Computed values

| Compound | Space group | Theory | Result |
|---|---|---|---|
| titanium platinum indium antimonide (Ti₂Pt₂InSb) | I-42d, No. 122 | r²SCAN | n_o 4.377; refractive index for polarisation parallel to the c-axis 4.376 |
| Pb3Zr2TiO9 | Cm | r²SCAN | refractive index for light polarized at θ = 31° from z and φ = 180° from x 2.345; n (E ∥ b) 2.410; refractive index for light polarized at θ = 59° from z and φ = 0° from x 2.416 |
| barium bismuth oxide (Ba₅Bi₂O₁₀) | Cc, No. 9 | r²SCAN | refractive index for light polarized at θ = 83° from z and φ = 180° from x 1.981; n (E ∥ b) 2.001; refractive index for light polarized at θ = 7° from z and φ = 0° from x 2.091 |
| CsLiSO₃·2H₂O | Cm, No. 8 | r²SCAN | refractive index for light polarized at θ = 27° from z and φ = 0° from x 1.534; refractive index for light polarized at θ = 63° from z and φ = 180° from x 1.548; n (E ∥ b) 1.554 |